Computed values

oxygen interstitial defect in a-In-Ga-O, In/Ga = 1/1, where, in charge state 0, a peroxide bond joins an O lying 1.94 Å from Ga and 2.27 Å from In to an O lying 1.89 and 2.07 Å from two Ga atoms by HISS (remark: a learned potential made the glass; not checked against measurements, and a related check on crystals missed; one site in one model) → (0/2-) defect level below the bottom of the conduction band 1.05 eV, (0/2-) defect level above the top of the valence band 2.56 eV
α-cristobalite SiO2(101) with NH2 at an areal density of 4.9 × 10¹⁴ cm⁻², reaction N-H* + MgCp2 → N-Mg(C5H5)* + CpH (first ligand exchange), 1.63 nm² supercell by transition-state theory on rev-vdW-DF2//r²SCAN+rVV10 (remark: r2SCAN+rVV10 missed its lab check on barriers; the surface is metastable, as it has a lower form) → base-10 logarithm of the forward reaction rate constant (s⁻¹) from the adsorbed complex at 100 °C 3.7, base-10 logarithm of the forward reaction rate constant (s⁻¹) from the adsorbed complex at 200 °C 5.7, base-10 logarithm of the forward reaction rate constant (s⁻¹) from the adsorbed complex at 300 °C 6.9, base-10 logarithm of the forward reaction rate constant (s⁻¹) from the adsorbed complex at 400 °C 7.8
hexagonal BN, vacancy–H defect pair (V_B–H_i), at the measured lattice, charge -2, atom: N with 1 H at 1.06 Å and 2 B at 1.40 to 1.41 Å, 1.1 Å from the defect by DFT (r2SCAN) → ground-state q_Bader(N) -2.04 e, Δq_Bader(N) relative to the pristine bulk 0.18 e
non-crystalline InGaZnO4, O atom (bonded to 1 In and 3 Zn; 3.72 Å from the defect) at an O vacancy (charge +2; the missing O was bonded to 1 In, 1 Ga and 2 Zn; nearest metals Zn at 2.2 Å, Zn at 2.4 Å, Ga at 2.5 Å, In at 2.6 Å and Ga at 3.5 Å) by HSE06 on r²SCAN geometries (remark: such values missed their lab check; a learned potential made the glass) → oxygen-17 quadrupolar coupling C_Q 3.58 MHz
near-interface oxygen vacancy in a-La2O3/a-SiO2, at a depth of 0.3 Å in amorphous SiO2 from interface 1, with 2 La and 1 Si nearest neighbors by hybrid DFT (HSE06) (remark: one site in one model; a metastable level; not converged with the cell's size; this method missed its lab check) → E(+2/+1) − EV, with EV of amorphous La2O3 2.77 eV, CTL (+2/+1) depth below the a-La2O3 CBM 1.95 eV, E(+2/+1) − EV, with EV of amorphous SiO2 4.82 eV, CTL (+2/+1) depth below the a-SiO2 CBM 2.66 eV
pristine GaN(10-10), C atom (bonded to 3 H and C; C-C 1.52 Å) of intact adsorbed SiH3(NiPr2), surface concentration Γ = 1.01 nm⁻² by PBEsol ΔSCF on r²SCAN+rVV10 geometries (remark: not checked against measurements; at best metastable, as a reacted form is lower) → C 1s BE shift (reference: C attached to C and 3 H in SiH3(NiPr2) vapor) -0.34 eV
the reaction SiHCl3* → SiHCl2* + Cl* on Si-terminated NiSi2(111) precovered with 1.7 PF3 per nm², 1.15 nm² cell by rev-vdW-DF2 (remark: this method missed its lab check on clean surfaces' barriers; an adsorbed state may be short-lived; DFT didn't follow the whole path) → reverse reaction barrier with respect to separately adsorbed products 1.55 eV
a shorted capacitor of wurtzite Al0.67Sc0.33N (0001) between Ru(0001) electrodes, 8 cation planes thick, ordered alloy with zigzag chains of the rarer cation, hcp Ru strained to fit the film, abrupt single-domain model, with 1/3 N added for each outermost cation at its top interface, at the top electrode by LDA on r²SCAN+rVV10 geometries (remark: the same calculation in r2SCAN+rVV10 missed its lab check; includes any change in the interface's bonding) → ΔΦB for electrons (P away from electrode − P toward electrode) 0.06 eV
amorphous indium zinc oxide with an atomic In:Zn ratio of 1:2, O atom (bonded to 2 In and 2 Zn; 3.55 Å from the defect) at interstitial H (charge -1; as a hydroxyl; nearest metals Zn at 2.5 Å, In at 2.8 Å, Zn at 2.9 Å, Zn at 3.1 Å and In at 3.1 Å) by LAK on r²SCAN geometries (remark: such values missed their lab check; a learned potential made the glass; it may ionize in a larger cell; metals trap two of the electrons, and in HSE06 such forms are almost never as stable as charge +1) → oxygen-17 quadrupolar coupling C_Q -2.24 MHz
platinum interstitial in amorphous W4N, inserted into the largest voids, then relaxed, average over sites by PBEsol on r²SCAN geometries (remark: the same calculation in r2SCAN missed its lab check; a learned potential made the glass; some hops end in hardly any well; other atoms move most in some hops; the glass settled further at some sites; single hops understate the barrier to diffusion) → minimum migration energy for one hop 2.21 eV, saddle-point solution energy of the lowest-barrier hop vs. bulk Pt 1.43 eV
gaseous NbF5(NMe3), name: pentafluoro(trimethylamine)niobium by binary-encounter-Bethe (BEB) theory on G0W0 levels//ωB97X-D3(BJ) (remark: not checked against measurements) → total electron-impact ionization cross section at 100 eV 20.1 Å², total electron-impact ionization cross section at 200 eV 17.6 Å², total electron-impact ionization cross section at 500 eV 11.1 Å², total electron-impact ionization cross section at 1000 eV 6.97 Å²
heavily arsenic-doped β-Ga2O3 (C2/m) with dopants occupying 8.33% of the gallium sites (3.2×10²¹ atoms/cm³), periodic supercell, dopant charge state q = 0, site next to 6 O, undoped r2SCAN cell parameters, site point group m, SOC not included by HSE06 on r²SCAN geometries (remark: not checked against measurements) → theoretical host Eg without dopants 4.151 eV, theoretical Eg between filled and empty bands (doped supercell, sampled k-points) 2.665 eV
RhCl3 + (CH3)2NNH2 → Rh(CH3N(CH3)NH)Cl2 + HCl (protonolysis, gas phase) by CCSD(T)//ωB97X-D3(BJ) (remark: the same calculation in ωB97M-V missed its lab check on activation energies; the saddle lies below the separated products; a ground state's spin is unsure; its basis overbinds saddles with such heavy atoms, so the barrier is probably too low) → H(TS) − H(separated reactants) at 298 K on the singlet (S = 0) surface -162.4 kJ/mol
otherwise H-covered Ge(110), band of the bend of GeH bonded to three Ge (2 modes per cell) beside the reacting site before the step PH3(g) → PH2* + H* (at two bonded surface atoms (bare Ge and bare Ge)), 1.4 nm² cell by DFT (PBEsol) → intensity-weighted ⟨ν̃_harm⟩ 546 cm^-1
bare α-Al2O3(0001), reaction AlCl3* + THF(g) → AlCl3(THF)* at a top Al atom (originally bonded to 3 O), 1.37 nm² cell by HSE06-D3(BJ)//r²SCAN+rVV10 (remark: not checked against measurements; a state may be metastable) → reaction energy of the ligand's uptake 1.32 eV
tungsten thermal ALD on W(110), precursor WOCl4, second reactant NH3, third reactant H2, doses: 10 Pa for 2 s then 100 Pa for 10 s then 100 Pa for 10 s, with 5 s purges by a mean-field microkinetic model on rev-vdW-DF2 (worse than guessing on published processes) (remark: this model missed its lab check; depends on steps whose barriers are unknown; saturation is unsure, as dense layers rebuild the surface; no growth of W; that may be false, as this functional puts deposition too far uphill) → net GPC (W, 100 °C) 0.00 atoms/nm², net GPC (W, 200 °C) 0.00 atoms/nm², net GPC (W, 300 °C) 0.011 atoms/nm²
reaction Cu(CF3C(O)CC(CF3)O)(cod)* → Cu(cod)* + CF3C(O)CC(CF3)O* on Al/Cu-terminated θ-CuAl2(101), cod: 1,5-cyclooctadiene by harmonic transition-state theory on rev-vdW-DF2 (remark: this method missed its lab check on barriers; the saddle has no imaginary mode on a rigid slab) → log10 of the forward rate constant in s⁻¹ at 200 °C 10.1, log10 of the forward rate constant in s⁻¹ at 300 °C 10.5, log10 of the forward rate constant in s⁻¹ at 400 °C 10.8, log10 of the reverse rate constant in s⁻¹ at 300 °C, per site at unit coverages 3.0
diffusion of the pair of substitutional Pt and a vacancy on Ni sites along the Σ5 (310)[001] symmetric tilt grain boundary in CsCl-type NiAl by DFT (PBEsol) (remark: not checked against measurements) → defect formation energy at the boundary minus that of the same defect in bulk NiAl -0.53 eV
wurtzite ZnO, O-site Te, charge +1, spin 1/2, about C1 symmetry, nucleus: O with 4 Zn at 1.94 to 1.99 Å, 3.25 Å from the atom with the most spin by DD-PBE0 on HSE06 geometries → a_iso(¹⁷O) -11.3 MHz, axial component of the ¹⁷O hyperfine tensor, (A∥ − A_iso)/2 -6.87 MHz, nuclear quadrupole coupling constant of ¹⁷O -1.67 MHz, ∫(ρ↑ − ρ↓) dV over the atom's Voronoi cell 0.040 electrons
Hf(cyclo[CCHCHCHCH])Cp adsorbed on Si-terminated HfSi(210) (axes b < c < a) by optB88-vdW//rev-vdW-DF2 (remark: the same calculation in rev-vdW-DF2 missed its lab check) → formation energy with Hf(s), CH4(g) and H2(g) as reference states 8.78 eV
the Σ9 (221)[1-10] symmetric tilt grain boundary in fcc Ag, pulled along its normal at 0 K with the lateral lattice held, 80-site bicrystal 5.8 Å across at its narrowest with boundaries 14 Å apart, 450 eV cutoff, strain counted from the clean bicrystal's length, tension positive by RPBE → stress along the loading direction at 0% strain -0.3 GPa, stress along the loading direction at 3% strain 2.2 GPa, stress along the loading direction at 6% strain 3.9 GPa, stress along the loading direction at 9% strain 5.2 GPa, stress along the loading direction at 10.5% strain 5.6 GPa, stress along the loading direction at 11.25% strain 5.0 GPa
amorphous gallium zinc oxide with an atomic Ga:Zn ratio of 1:2, Ga atom (bonded to 4 O; 3.84 Å from the defect) at an O vacancy with one H 2.8 Å away (charge -1; as H on metal; the missing O was bonded to 3 Ga; the metals nearest to the vacant site are Ga at 1.5 Å, Ga at 1.6 Å, Ga at 2.5 Å, Zn at 3.3 Å and Zn at 3.7 Å) by DFT (r2SCAN) (remark: such values missed their lab check; a learned potential made the glass; metals trap two of the electrons, and in HSE06 such forms are almost never as stable as charge +1) → quadrupole interaction constant C_Q of the ⁷¹Ga nucleus 23.1 MHz, asymmetry parameter η of the electric field gradient tensor 0.76
CO2* → CO* + O* on Si-terminated Mo3Si(110) with 3.0 CO nm⁻² preadsorbed, surface cell area 1.35 nm² by RPBE//rev-vdW-DF2 (remark: the reactant is unbound in this method, so this means little) → intrinsic activation energy of the surface step, from the adsorbed reactant 0.23 eV
a-InGaZnO (In:Ga:Zn = 1:1:2), hydroxyl's O at interstitial H (charge +1) by HSE06 on r²SCAN geometries (remark: such values missed their lab check; a learned potential made the glass; some sites include a lasting rearrangement of the glass) → mean abs(C_Q) of ¹⁷O bonded to 1 In and 1 Ga (3 sites) 6.51 MHz, average of abs(C_Q) for oxygen-17 over the 3 sites where it is bound to 1 In, 1 Ga and 1 Zn 5.36 MHz, mean abs(C_Q) of ¹⁷O bonded to 1 In and 2 Zn (9 sites) 4.97 MHz, mean ¹⁷O abs(C_Q), 3 sites bonded to 3 Zn 5.82 MHz